First-principles data

- clean monoclinic HfO2(-111) slab, surface Hf atom (bonded to 6 O, and to I of the adsorbate; 1.4 Å below the adsorbate-free surface's top heavy atom; one of 4 alike) beside intact adsorbed HfI4, coverage 0.76 × 10¹⁴ cm⁻²: r2SCAN ΔSCF on r2SCAN+rVV10 geometries (remark: its lab check passed, but had no case like this; less sure for a transition metal in a compound) XPS chemical shift of Hf 4f7/2 from the substrate component -0.16 eV, Hf 4f7/2 XPS shift due to initial-state effects, measured from the substrate's own peak -0.06 eV, final-state component of the Hf 4f7/2 CLS (referenced to the substrate line) -0.10 eV